Computed values

## neutral He atom interacting with a neutral Sr atom in vacuum, state: lowest found, energy reference: free atoms
scalar-relativistic PBE0 results
remark: not checked against measurements
potential energy of interaction with the atoms 2.2 Å apart: 0.624 eV
potential energy of interaction with the atoms 2.4 Å apart: 0.439 eV
potential energy of interaction with the atoms 2.6 Å apart: 0.319 eV
potential energy of interaction with the atoms 2.8 Å apart: 0.232 eV
potential energy of interaction with the atoms 3 Å apart: 0.165 eV
potential energy of interaction with the atoms 3.25 Å apart: 0.105 eV